Computed values

formula	space group	theory	remark	net magnetic moment μ [μB/atom]	experiment
rutile tungsten(IV) oxide	-	r2SCAN	-	0.00	-
Hf2CS MAX phase	P63/mmc	r2SCAN	-	0.00	-
perovskite BiSrO3	-	HSE06	-	0.00	-
In4AsS3	I4/mmm, #139	r2SCAN	-	0.00	-
LaNiGe3	Cmmm	r2SCAN	-	0.00	-
Ca3K2Si3O10	P-1, #2	HSE06	-	0.00	-
AlNaRb2O3	C2/m, #12	r²SCAN+rVV10	-	0.00	-
Sn2HgCaAs4	I-4, #82	r²SCAN+rVV10	-	0.00	-
C15 Fe2Gd	Fd-3m, #227	r2SCAN	-	1.12	saturation moment per atom = 1.2 μB (C15 Laves (MgCu2 type))
Co5Mn	P-62m, #189	r2SCAN	-	2.09	-
Ti4TbN6	Cmcm, #63	r2SCAN	4f moments left out	0.00	-
tetrachlorodiphosphine (P2Cl4)	P21/c, #14	rev-vdW-DF2	-	0.00	-
Th2Zn17-type Sm2Fe15Al2	R-3m	r2SCAN	4f moments left out	1.94	-
rock-salt calcia	Fm-3m, #225	r²SCAN+rVV10	-	0.00	-
Zr5S2	C2/c, #15	r2SCAN	-	0.00	-
Al8Cr4Th	I4/mmm, #139	r2SCAN	-	0.00	-
stannite Cu2ZnSiTe4	I-42m	r²SCAN+rVV10	-	0.00	-
double perovskite MoNiBa2O6	Fm-3m, #225	r2SCAN	-	0.00	-
Al7Mg6	R-3m, #166	r2SCAN	-	0.00	-
VMn2Ge	Fm-3m, #225	r2SCAN	-	1.24	-
Li2CdO2	P-3m1	r2SCAN	-	0.00	-
MoCrO4	Cmmm, #65	r2SCAN	-	0.00	-
TiNbC2	R-3m	r2SCAN	-	0.00	-
scheelite strontium tungsten oxide	I41/a, #88	HSE06	-	0.00	-
Zn2GeSiN4	P21, #4	r2SCAN	-	0.00	-
zinc-blende indium(III) antimonide	-	r²SCAN+rVV10	-	0.00	-
florenskyite (FeTiP)	-	r2SCAN	-	0.00	-
Ag2Al2Te3Se	C2	r2SCAN	-	0.00	-
ScNiSn	Pnma	r2SCAN	-	0.00	-
K3TeCl	P21/m, #11	r²SCAN+rVV10	-	0.00	-
PbBi6Te10	R-3m	r²SCAN+rVV10	-	0.00	-
HoNiO3	Pnma	r2SCAN	4f moments left out	0.20	-